First-principles data

At the DFT-PBEsol level, Ru diffusing along the (11-21) grain boundary with symmetric tilt about [1-100] in hexagonal close-packed Ru (remark: the same calculation in r2SCAN missed its lab check) shows a formation energy of a Ru vacancy, E_f^vac of 2.12 eV and an E_f(Ru_i) of 6.65 eV.